Simulation summary

At the DFT-PBE level, BaZrSi3O9 (P-6c2) (-4.5% biaxial strain in the (0001) plane) shows a computed E_g (direct) of 5.003 eV.
According to PET-OMAD-S (machine-learned potential), Ta2HfC3 (Immm) (remark: without LO-TO splitting) has a highest phonon wavenumber at q = 0 (without LO–TO splitting) of 655 cm-1.
At the GFN1-xTB (tight binding) level, InGa2AlAs4 (R3m) shows a volume per atom of 23.7 Å3/atom.
According to DFT (LDA), rock-salt MgS (Fm-3m) has a bulk modulus B_0 of 80 GPa. Measurements on it find a bulk modulus of 78.9 GPa.
At the DFT-r2SCAN level, AgCoMnF6 (P321) shows a computed band gap on the k-point mesh, which may exceed the true gap (0 if below 0.1 eV) of 0.11 eV.
According to DFT-PBE, Mn6PbGe (P4/mmm) (remark: not the ground state) has a magnetization M of 1.77 μ_B/atom.
According to PBE+D3(BJ), BiSbSTe2 (R3m) (+2% biaxial strain in the (0001) plane, other dimensions held) has a hole effective mass m_h* harmonically averaged over directions of 0.252 mₑ, a strain energy E_s of 7.413 meV atom⁻¹ and a mean biaxial stress (tension positive) of 1.954 GPa.
At the DFT-PBE level, thallous chloride (Fm-3m) (+2.25% uniaxial strain along [001]) (remark: without LO-TO splitting) shows a highest phonon wavenumber at q = 0 (without LO–TO splitting) of 64 cm-1. When unstrained TlCl (Pm-3m) is measured, the zone-centre TO phonon is 63 cm⁻¹ (infrared reflectivity oscillator fit).